crystal & space group & case & theory & remark & result \\
\hline
aluminum nitride AlN & - & point defect Na_Al, charge +1, spin 3/2, about C3v symmetry, nucleus: N with 3 Al at 1.86 Å and 1 Na at 2.22 Å, 3.49 Å from the atom with the most spin & r2SCAN on HSE06 geometries & in a test radical the isotropic part was over 25% off the all-electron value & a_iso(¹⁴N) 6.71 MHz; ¹⁴N anisotropic hyperfine constant b (A∥ = a + 2b) 5.19 MHz \\
amorphous In-Zn oxide (In:Zn = 1:3) & - & Zn atom (bonded to 4 O; 3.47 Å from the defect) at interstitial H (charge +1; as a hydroxyl; nearest metals Zn at 2.3 Å, Zn at 2.4 Å, Zn at 2.5 Å, Zn at 2.8 Å and In at 3.3 Å) & r2SCAN & not checked against measurements; a learned potential made the glass; includes a lasting rearrangement of the glass; without the cell's charged background, about 0.2 eV higher per unit of positive charge; with the core hole its sign may differ & initial-state Zn 1s core-level binding energy shift relative to the Zn average in the defect-free film 0.34 eV; initial-state Zn 1s core-level binding energy shift relative to the same atom in the defect-free structure 0.09 eV \\
zinc-blende SiGe & F-43m & Mn on Si's site, an ordered alloy, charge -1, spin 2, about Cs symmetry, nucleus: Si with 4 Ge at 2.36 to 2.41 Å, 3.99 Å from the atom with the most spin, mean of 2 alike & HSE06 & may be spin-contaminated; the isotropic part lacks core polarization & isotropic ²⁹Si hyperfine parameter A_iso -5.54 MHz; b(²⁹Si) (A∥ = a + 2b) -0.55 MHz \\
amorphous In-Ga-Zn-O (In:Ga:Zn = 3:1:1) & - & Zn atom (bonded to 4 O; 2.89 Å from the defect) at an O vacancy (charge 0; the missing O was bonded to 3 In and 1 Zn; nearest metals In at 2.0 Å, In at 2.1 Å, Zn at 2.5 Å, In at 2.7 Å and Zn at 2.9 Å) & r2SCAN & not checked against measurements; a learned potential made the glass; it may ionize in a larger cell; with the core hole its sign may differ & initial-state Zn 1s core-level binding energy shift relative to the Zn average in the defect-free film 0.11 eV; initial-state Zn 1s core-level binding energy shift relative to the same atom in the defect-free structure -0.02 eV \\
the aqueous equilibrium [Ge(H2O)4]²⁺ + C3H2O4²⁻ ⇌ [Ge(C3H2O4)(H2O)] + 3 H2O & - & ligand, in any protonation state: malonate & ωB97M-V/SMD//B3LYP-D4 with 12 explicit outer waters & this method missed its lab check; the method's mean absolute error on like measurements is 2.5 log units & common logarithm of the equilibrium binding constant at 25 °C 10.0; standard reaction free energy ΔG° at 25 °C -57.3 kJ/mol \\
the aqueous oxidation of the Ge-Ge bond of GeH2(OH)-GeH3 (a cluster model of germanium) by H2O2 with HF & - & 3 further explicit waters, etchant at 1 mol/L, its parts already together, multistep oxidation & ωB97M-V/SMD//B3LYP-D4 & this method missed its lab check; probably too high, as this functional overestimates saddles with a long O-O bond; ωB97M-V's barriers for Ge and SiGe are far above those from measured etch rates & ΔG‡(25 °C, largest rise from reactants or any earlier minimum) 124.2 kJ/mol; log10 k (Eyring, per bond, k in s⁻¹, 25 °C, 1 M preassociated etchant) -9.0 \\
cubic Sc2O3 & - & point defect V_Sc, Sc site in a shell of 6 O, mean radius 2.12 Å, charge states +2 and +1 with net moments of 1 μB and 0 μB respectively & HISS & the same atoms are lower as another defect; the spin is unsure; may be a broken-symmetry spin state; such values missed their lab check & emission FWHM at 0 K for electron capture in charge state +2 0.65 eV \\
monoclinic HfO2 & No. 14 & Ca_Hf–N_O, charge +2, spin 1/2, on the O site with 3 Hf at a mean 2.08 Å, about C1 symmetry, nucleus: Hf with 7 O at 2.05 to 2.22 Å and 1 N at 2.60 Å, 2.6 Å from the atom with the most spin & PBEsol on HSE06 geometries & the isotropic part lacks core polarization & isotropic hyperfine coupling constant of ¹⁷⁷Hf 3.13 MHz; axial part (A∥ − A_iso)/2 of the ¹⁷⁷Hf hyperfine tensor 2.05 MHz \\